DFT results

As2K4O5 (Cm, monoclinic); r²SCAN; energy separation ΔE to the next valence band 0.45 eV
BaSrReN3 (P63/mmc); r²SCAN; energy separation ΔE to the next valence band 0.00 eV